Calculated properties

compound; symmetry; case; method; remark; result
the reaction Mo((CH3)3CN)2(N(CH3)2)2* → Mo((CH3)3CN)2(CH3NCH2)(N(CH3)2)* + H* on Si-terminated Mo3Si(110); -; -; optB88-vdW//rev-vdW-DF2; this method puts whole depositions too far uphill; reaction energy for separately adsorbed reactants and products 0.35 eV
In-Nb co-doped m-HfO2 (P21/c), 12.5 cat% In and 12.5 cat% Nb; -; zero stress, one Hf24In4Nb4O64 special quasirandom structure (SQS); DFT-LDA; not checked against measurements; relative energy (polar Pca2_1 phase = 0) -35.3 meV per formula unit
BaNi12B6; R-3m, no. 166; geometry optimized at the r²SCAN level; PBEsol + Boltzmann transport with a constant mean free path; not checked against measurements; "relative resistivity change in a transverse magnetic field (orbital effect, averaged over three axes, B times mean free path of 100 T nm) 2.4 %; relative resistivity change in a transverse magnetic field (orbital effect, averaged over three axes, B times mean free path of 1000 T nm) 49 %; orbital Δρ/ρ (B ∥ I, three-axis average, Bℓ = 100 T nm) 1.1 %; orbital Δρ/ρ (B ∥ I, three-axis average, Bℓ = 1000 T nm) 19 %"
Si(100)-(2×1):F with one F per dimer Si atom; -; one impact of a neutral 15 eV Ar atom, incident along the normal, aimed at a point 0.1 Å from the highest Si atom, on a line that passes 0.59 Å from F 1.5 Å above the top and 0.10 Å from Si at the top, slab at 0 K, depths below the host's highest atom, negative above it; r2SCAN molecular dynamics; one trajectory, not a mean; "increase in potential energy at t = 59.1 fs 4.99 eV; increase in potential energy at t = 99.9 fs 7.37 eV; increase in potential energy at t = 142.4 fs 10.24 eV; increase in potential energy at t = 184.4 fs 8.95 eV; increase in potential energy at t = 253.4 fs 7.23 eV; increase in potential energy at t = 286.4 fs 6.60 eV"
5-cation-layer free-standing (111) slab of cubic P-43m HfO2; -; double-sided H2O adsorption, 2 per side per 44 Å² cell; PBEsol on r2SCAN+rVV10 geometries; "not checked against measurements; the film left that phase as it relaxed, and what it became depends on the search"; "surface excess energy per unit area relative to the parent crystal and gaseous H2O at 0 K, averaged over both sides 0.102 J m⁻²; E_form from bulk monoclinic P21/c and free molecular H2O at 0 K 184.1 meV per cation"
wurtzite GaN with Gd on 16.7% of the cation sites; -; (0001) film at +2% biaxial strain, one quasi-random Ga40Gd8N48 cell; r2SCAN+rVV10; not checked against measurements; piezoelectric coupling coefficient k_t^2 7.4 %
Si(001)-(2×1):H surface, apart from the reacting sites; -; "reaction SiH2Cl2(g) → SiH2Cl* + Cl* (dissociative adsorption; SiH2Cl goes to the Ge atom and Cl to the Si atom) at the two atoms of one dimer (bare Si and bare Ge), lateral cell area of 2.36 nm²"; r2SCAN+rVV10; -; "interatomic distance of the newly created Si-Ge bond in the reaction product 2.38 Å; interatomic distance of the newly created Cl-Si bond in the reaction product 2.08 Å"
aqueous equilibrium [Cu(C3H2O4)(H2O)2]⁻ ⇌ [Cu(C3H2O4)(OH)]²⁻ + H2O + H⁺; -; ligand, in any protonation state: malonate; LC-ωPBE-D3(BJ)/SMD//B3LYP-D4 with no outer waters and a literature proton hydration energy; "the same calculation in ωB97M-V/SMD missed its lab check; the method's mean absolute error on like measurements is 4.1 log units"; acidity constant pK_a at 25 °C 10.5